## amorphous indium tin gallium oxide (Sn/(In+Sn+Ga) = 0.36, Ga/(In+Sn+Ga) = 0.23)
r2SCAN with HSE06's shift results
remark: a learned potential made the glass
real part of the refractive index at 633 nm: 2.066

## amorphous In62Zn24Si14 oxide
r2SCAN with HSE06's shift results
remark: a learned potential made the glass
real part of the refractive index at 633 nm: 2.010

## amorphous In₀.₆₉Zn₀.₂₄Hf₀.₀₇Ox
r2SCAN with HSE06's shift results
remark: a learned potential made the glass
real part of the refractive index at 633 nm: 2.132

## amorphous Si₀.₆₂H₀.₂₄N₀.₀₇O₀.₀₇ (2.322 g/cm3)
r2SCAN with HSE06's shift results
remark: a learned potential made the glass; this method failed a lab check: refractive index
real part of the refractive index at 633 nm: 3.547

## amorphous In57Sn28Al15 oxide
r2SCAN with HSE06's shift results
remark: a learned potential made the glass
real part of the refractive index at 633 nm: 2.050

## amorphous Zn₀.₆₂Sn₀.₂₁Si₀.₁₇Ox
r2SCAN with HSE06's shift results
remark: a learned potential made the glass
real part of the refractive index at 633 nm: 1.926

## amorphous indium zinc tin oxide (Zn/(In+Zn+Sn) = 0.31, Sn/(In+Zn+Sn) = 0.25)
r2SCAN with HSE06's shift results
remark: a learned potential made the glass
real part of the refractive index at 633 nm: 2.103

## amorphous tin zinc indium oxide (Zn/(Sn+Zn+In) = 0.34, In/(Sn+Zn+In) = 0.28)
r2SCAN with HSE06's shift results
remark: a learned potential made the glass
real part of the refractive index at 633 nm: 2.094

## amorphous indium tin oxide (In₀.₈₈Sn₀.₁₂O₁.₅₆)
r2SCAN with HSE06's shift results
remark: a learned potential made the glass
real part of the refractive index at 633 nm: 2.153

## amorphous Sn69Ga15Si11Ge5 oxide
r2SCAN with HSE06's shift results
remark: a learned potential made the glass
real part of the refractive index at 633 nm: 1.981

## amorphous In₀.₃₇Ga₀.₂₉Sn₀.₁₉Zn₀.₁₅Ox
r2SCAN with HSE06's shift results
remark: a learned potential made the glass
real part of the refractive index at 633 nm: 2.040

## amorphous gallium tin indium oxide (Sn/(Ga+Sn+In) = 0.32, In/(Ga+Sn+In) = 0.18)
r2SCAN with HSE06's shift results
remark: a learned potential made the glass
real part of the refractive index at 633 nm: 2.004

## amorphous In₀.₆₈Sn₀.₂₄Zr₀.₀₈Ox
r2SCAN with HSE06's shift results
remark: a learned potential made the glass
real part of the refractive index at 633 nm: 2.114

## amorphous InAlOx (In:Al = 68:32)
r2SCAN with HSE06's shift results
remark: a learned potential made the glass
real part of the refractive index at 633 nm: 1.972

## amorphous tin indium zinc oxide (In/(Sn+In+Zn) = 0.4, Zn/(Sn+In+Zn) = 0.07)
r2SCAN with HSE06's shift results
remark: a learned potential made the glass
real part of the refractive index at 633 nm: 2.102

## amorphous Si₉C (2.368 g/cm3)
r2SCAN with HSE06's shift results
remark: a learned potential made the glass; this method failed a lab check: refractive index
real part of the refractive index at 633 nm: 4.231